Crystal  System  Method  Remark  Smallest bond length d(Zn–O) [Å]  Maximum Zn–O bond length [Å]
hydroxylated wurtzite ZnO(0001), with 5.6 bridging OH per nm²  surface Zn atom (bonded to 3 O; 1.5 Å below the adsorbate-free surface's top heavy atom) beside reacted AlMe2Cl (split into C2H6Al (on O) and Cl (on Zn)), coverage 0.92 per nm²  r2SCAN+rVV10  the slab has an unscreened polarization field; other products may be lower  1.92  1.95
pristine surface of amorphous InGaZnO₄  surface Zn atom (bonded to 4 O; 1.8 Å below the adsorbate-free surface's top heavy atom) beside reacted GaEt3 (split into C4H10Ga (on O) and C2H5 (on Ga)), 0.86 nm⁻² coverage  r2SCAN+rVV10  one small patch, and a learned potential made the glass; other products may be lower  1.92  2.14